Zn$_{6}$SSe$_{4}$Te (space group P3m1)
functional: Stillinger-Weber (force field)
lowest Γ-point phonon frequency excluding acoustic modes (imaginary reported as negative): 36.40 1/cm

HfTa$_{2}$Nb$_{2}$ (space group C2/m)
functional: DFT-PBEsol
remark: without LO-TO splitting
highest optical phonon frequency at Γ: 159 1/cm

NaBeAs (space group P4/nmm)
functional: DFT-HSE06
computed min. direct gap: 2.054 eV
m$_{h}$* (harmonic average over directions): 0.295 m0
VRH shear modulus G: 33.77 GPa
Young's modulus (Voigt–Reuss–Hill average): 82.35 GPa
elastic constant C$_{11}$: 124.9 GPa
elastic constant C$_{12}$: 22.22 GPa

NiPtF$_{6}$ (space group R$\bar{3}$)
functional: HSEsol
computed band gap: 4.4 eV

FrCs$_{4}$HBr$_{4}$ (space group I4/m), +3% [100] uniaxial strain
functional: DFT-PBEsol
remark: without LO-TO splitting
highest optical phonon frequency at Γ: 394 1/cm

La$_{2}$Ga$_{2}$O$_{2}$Se$_{3}$S (space group Pmc2$_{1}$)
functional: DFT-PBEsol
conduction-band effective mass: 0.67 m0

scandium vanadate (space group Cmcm)
functional: DFT-PBEsol
remark: doubtful
m$_{h}$* (harmonic average over directions): 1.942 m0

ordered PbSnTe$_{1.5}$Se$_{0.5}$ (space group Cm)
functional: DFT (LDA)
computed band gap: 0.3 eV